First-principles data

formula	system	functional	remark	result
a-SiO2 slab with 4.1 surface OH per nm²	reaction AlMe3 → AlC2H6* + CH3* (AlMe3 = trimethylaluminium), 1.45 nm² supercell, gas pressure 10 Pa	transition-state theory on HSE06-D3(BJ)//r²SCAN+rVV10	r2SCAN+rVV10 missed its lab check on sticking probabilities; one patch of a glass that a learned potential made; the slab has a lower form; with estimated vibrations	log10 of the site-normalized net reaction rate in s⁻¹ at 150 °C, with competing channels neglected -21.5; log10 of the site-normalized net reaction rate in s⁻¹ at 250 °C, with competing channels neglected -17.6; log10 of the site-normalized net reaction rate in s⁻¹ at 350 °C, with competing channels neglected -14.9; log10 of the site-normalized net reaction rate in s⁻¹ at 450 °C, with competing channels neglected -13.0
OH- and H-passivated Si(100)-(2×1) with one of each on every dimer and the OH groups lined up on a single side of the row	reaction O-H* + MoO2Cl2 → O-MoO2Cl* + HCl at a full inhibitor layer of (dimethylamino)trimethylsilane (bound by SiMe3(NMe2) + H* → SiC3H9* + C2H7N; 3.4 per nm²), less one molecule per cell,, 1.18 nm² supercell, gas pressure 10 Pa	transition-state theory on rev-vdW-DF2//r²SCAN+rVV10	not checked against measurements; an unconfirmed saddle; with estimated vibrations	log10 of the site-normalized net reaction rate in s⁻¹ at 250 °C, with competing channels neglected -2.4; log10 of the site-normalized net reaction rate in s⁻¹ at 400 °C, with competing channels neglected -2.1; log10 of the site-normalized net reaction rate in s⁻¹ at 550 °C, with competing channels neglected -1.9
a-Al2O3 slab with 7.2 surface OH per nm²	reaction O-H* + AlMe2(OiPr) → O-AlMe2* + iPrOH (AlMe2(OiPr) = isopropoxodimethylaluminium) at a full inhibitor layer of bis(dimethylamino)dimethylsilane (bound by SiMe2(NMe2)2 + H* → SiC4H12N* + C2H7N; 1.8 per nm²), less one molecule per cell,, 1.11 nm² supercell, gas pressure 10 Pa	transition-state theory on ωB97M-V//r²SCAN+rVV10	not checked against measurements; one patch of a glass that a learned potential made; the slab has a lower form; with estimated vibrations	log10 of the site-normalized net reaction rate in s⁻¹ at 150 °C, with competing channels neglected 2.4; log10 of the site-normalized net reaction rate in s⁻¹ at 250 °C, with competing channels neglected 4.2; log10 of the site-normalized net reaction rate in s⁻¹ at 350 °C, with competing channels neglected 4.3
pristine Ru(0001)	reaction [C6H17NSi2]H* + Ru(EtCp)2 → [C6H17NSi2]Ru(EtCp)* + EtCpH (Ru(EtCp)2 = bis(ethylcyclopentadienyl)ruthenium) at a full inhibitor layer of hexamethyldisilazane (bound by SiMe3(NHSiMe3) → Si2C6H18N* + ½ H2; 1.9 per nm²), 1.57 nm² supercell, gas pressure 10 Pa	transition-state theory on optB88-vdW//r²SCAN+rVV10	not checked against measurements; with estimated vibrations	log10 of the site-normalized net reaction rate in s⁻¹ at 150 °C, with competing channels neglected -26.3; log10 of the site-normalized net reaction rate in s⁻¹ at 250 °C, with competing channels neglected -21.1; log10 of the site-normalized net reaction rate in s⁻¹ at 350 °C, with competing channels neglected -17.5
pristine W(110)	reaction Hf(MeCp)2Me(OMe) → Hf(MeCp)2(OMe)* + Me* (Hf(MeCp)2Me(OMe) = methoxo(methyl)bis(methylcyclopentadienyl)hafnium) at a full inhibitor layer of bis(dimethylamino)dimethylsilane (bound by SiMe2(NMe2)2 → SiC4H12N* + C2H6N*; 1.3 per nm²), 1.48 nm² supercell, gas pressure 10 Pa	transition-state theory on rev-vdW-DF2//r²SCAN+rVV10	not checked against measurements; a product has no bond to the surface, and might desorb; an unconfirmed saddle; the inhibitors move aside, over an unknown barrier; the product can fall back, so it assumes a further step that takes 1 s; with estimated vibrations	log10 of the site-normalized net reaction rate in s⁻¹ at 150 °C, with competing channels neglected -24.8; log10 of the site-normalized net reaction rate in s⁻¹ at 250 °C, with competing channels neglected -23.4; log10 of the site-normalized net reaction rate in s⁻¹ at 350 °C, with competing channels neglected -22.4
bare Si0.5Ge0.5(100), with buckled dimers (p(2×2))	reaction PH2(tBu) → PH2* + tBu* (PH2(tBu) = (tert-butyl)phosphine), 1.22 nm² cell, gas at 10 Pa	transition-state theory on rev-vdW-DF2//r²SCAN+rVV10	this method missed its lab check on sticking probabilities; a by-product's leaving isn't counted; a lower path may exist; one random arrangement of the alloy; with estimated vibrations	log10 of the site-normalized net reaction rate in s⁻¹ at 150 °C, with competing channels neglected -16.1; log10 of the site-normalized net reaction rate in s⁻¹ at 250 °C, with competing channels neglected -10.7; log10 of the site-normalized net reaction rate in s⁻¹ at 350 °C, with competing channels neglected -8.5; log10 of the site-normalized net reaction rate in s⁻¹ at 450 °C, with competing channels neglected -7.3
bare Co(0001)	reaction [C6H5N]H* + Ru(EtCp)2 → [C6H5N]Ru(EtCp)* + EtCpH (Ru(EtCp)2 = bis(ethylcyclopentadienyl)ruthenium) at a full inhibitor layer of aniline (bound by aniline → C6H6N* + ½ H2; 2.0 per nm²), less one molecule per cell,, 1.47 nm² cell, gas at 10 Pa	transition-state theory on r²SCAN+rVV10	not checked against measurements; with estimated vibrations	log10 of the site-normalized net reaction rate in s⁻¹ at 150 °C, with competing channels neglected -16.0; log10 of the site-normalized net reaction rate in s⁻¹ at 250 °C, with competing channels neglected -13.1; log10 of the site-normalized net reaction rate in s⁻¹ at 350 °C, with competing channels neglected -11.2
β-Si3N4(0001) surface with OH and NH densities of 6.0 and 6.0 nm⁻², respectively	reaction O-H* + MoCp2H2 → O-MoH(C5H5)2* + H2 (MoCp2H2 = bis(cyclopentadienyl)dihydridomolybdenum), 1.50 nm² supercell, gas pressure 10 Pa	transition-state theory on r²SCAN+rVV10	this method missed its lab check on sticking probabilities; the slab has a lower form; with estimated vibrations	log10 of the site-normalized net reaction rate in s⁻¹ at 150 °C, with competing channels neglected -10.7; log10 of the site-normalized net reaction rate in s⁻¹ at 250 °C, with competing channels neglected -8.7; log10 of the site-normalized net reaction rate in s⁻¹ at 350 °C, with competing channels neglected -7.3; log10 of the site-normalized net reaction rate in s⁻¹ at 450 °C, with competing channels neglected -6.2